Calculations on K2AuNbO4 (No. 38) with r²SCAN+rVV10 yield a min ω_opt(Γ) of 78 cm⁻¹ and a maximum zone-center phonon frequency with LO-TO splitting of 834 cm⁻¹.
With r²SCAN+rVV10, we obtain for Bi2TeSeS (No. 160) a min ω_opt(Γ) of 38 cm⁻¹, a maximum zone-center phonon frequency with LO-TO splitting of 232 cm⁻¹ and a mean polar phonon frequency of 75 cm⁻¹.
With r²SCAN+rVV10, we obtain for α-ZrNCl (Pmmn) a min ω_opt(Γ) of 81 cm⁻¹, a maximum zone-center phonon frequency with LO-TO splitting of 725 cm⁻¹ and a smallest principal static dielectric constant of 4.55.
With r²SCAN, we obtain for Y3Ru4Zn2Sn5 (No. 71) a min ω_opt(Γ) of 63 cm⁻¹ and an ω_max(Γ) without LO-TO splitting of 237 cm⁻¹.
With r²SCAN+rVV10, we obtain for Hg3HfTe2F6 (No. 164) a min ω_opt(Γ) of -49 cm⁻¹ and a maximum zone-center phonon frequency with LO-TO splitting of 596 cm⁻¹.
With r²SCAN+rVV10, we obtain for MgAl2Se2S2 (No. 166) a min ω_opt(Γ) of 43 cm⁻¹, a maximum zone-center phonon frequency with LO-TO splitting of 584 cm⁻¹ and a smallest principal static dielectric constant of 5.92.
With r²SCAN+rVV10, we obtain for NbS2ICl (No. 2) a min ω_opt(Γ) of 61 cm⁻¹ and a maximum zone-center phonon frequency with LO-TO splitting of 588 cm⁻¹.
With r²SCAN+rVV10, we obtain for SiB2O5 (No. 5) a min ω_opt(Γ) of 64 cm⁻¹ and a maximum zone-center phonon frequency with LO-TO splitting of 1526 cm⁻¹.